Calculated properties

[rev-vdW-DF2] solid Nb2Cl10, molecular crystal, space group C2/m, 3 formula units per primitive cell: dens. = 2.849 g/cc, lattice parameter along the unique axis = 17.777 angstrom, wavenumber of the softest optical mode at Γ = 28 cm-1
[ωB97M-V//ωB97X-D3(BJ)] gas-phase ion-pair formation e⁻ + SnMe3F → SnMe3⁺ + F⁻ + e⁻ (remark: not checked against measurements): minimum energy thermochemically required for the reaction at 0 K = 8.30 eV
[r²SCAN+rVV10] tBuOH adsorbed on bare Ge(100), with buckled dimers (p(2×2)), coverage 0.78 per nm², intact: E_def,surf = 0.09 eV, adsorbate preparation energy = 0.08 eV, interaction energy of the strained adsorbate and surface in the distortion/interaction analysis = -1.18 eV, nonlocal dispersion contribution to the adsorption energy = -0.34 eV
[DFT-r2SCAN] H_O in an amorphous-Al2O3 stack between W(110) electrodes carrying 6.2×10¹⁴ additional O per cm², 1.5 Å from the electrode's outer plane at interface 1, at a site bonded to 1 Al + 3 W, 8.8×10¹³ per cm² (remark: one site in one model; the defect moves or rebonds away from this site; not checked against measurements): defect formation energy at the electrode Fermi level, referenced to H2 and O2 molecules = 3.94 eV
[HISS] a Si dangling bond (backed by two C and one N) near the interface of nitrided SiO2 on 4H-SiC(11-20), 0.6 Å into the 4H-SiC from interface 1, total charge 0, reaction: Si-F + H2O → Si-OH + HF (remark: one path at one site in one model; an end point may not be fully relaxed; not checked against measurements): final-state energy minus the summed energies of the separate neutral passivated site and gas-phase H2O molecule = 1.28 eV
[transition-state theory on r²SCAN-D4//PBE0-D3(BJ)] the gas-phase reaction AlH2(tBu) → AlH3 + Me2C=CH2 (remark: not checked against measurements): log10 of the high-pressure-limit rate constant in s⁻¹ at 200 °C = 1.6, log10 of the high-pressure-limit rate constant in s⁻¹ at 300 °C = 3.5, log10 of the high-pressure-limit rate constant in s⁻¹ at 400 °C = 4.9
[r²SCAN+rVV10] Hf0.5Zr0.5O2:Si (Pca2₁, Si on 6.25% of cation sites), (111) film at -1% biaxial strain, one quasi-random Hf15Zr15Si2O64 cell, uniform polarization reversal through the tetragonal structure (remark: the tetragonal structure is distorted): average anion displacement relative to the cations = 0.446 angstrom, effective charge per anion over the polarisation reversal path = -1.93 e
[DFT-r2SCAN] low-density amorphous InGaZnO4 (4.75 g/cm³), O atom (neighbours Ga at 1.82 Å (which has 3 O), Zn at 1.95 Å (4 O), In at 2.07 Å (4 O); 2.79 Å from the defect) at an O vacancy (charge +1; the missing O was bonded to 2 In and 1 Ga; nearest metals Ga at 1.7 Å, In at 2.3 Å, In at 2.3 Å, Ga at 3.3 Å and Zn at 3.3 Å) (remark: not checked against measurements; a learned potential made the glass; this form is never the stable one in HSE06): ¹⁷O a_iso = -75.4 MHz, smallest-magnitude principal value of the ¹⁷O hyperfine tensor = -67.1 MHz, principal value of A(¹⁷O) with the second-largest magnitude = -67.4 MHz, ¹⁷O HFC tensor principal value of greatest magnitude = -91.6 MHz